We ran r2SCAN+rVV10 on HfO₂, tetragonal, S.G. P42/nmc, cation sites 6.25% La and 6.25% P (zero external stress, random alloy modelled by one Hf₂₈La₂P₂O₆₄ SQS) (remark: the tetragonal cell is distorted, and is tetragonal only on average; the cell is held, and may deform if free) and found that its effective phonon frequency of the polar modes is 167 cm⁻¹.